Simulation summary

Crystal  Symmetry  System  Method  net magnetization [μB/atom]
In2VCl5Br  I4mm  -  DFT (PBEsol)  0.11
SmCuGe  Cmcm  -  DFT (PBEsol)  0.00
CrMnPt6  P4/mmm  under biaxial strain of +1% in the (110) plane  DFT (PBEsol)  0.84
SmCoGe  P4/nmm  -  PBEsol+SOC  2.00